DFT results

- Os4Cd3Si3 (space group C2/m): PET-MAD-S 1.6 (machine-learned potential) (remark: without LO-TO splitting) highest-frequency Γ mode without LO–TO splitting 403 1/cm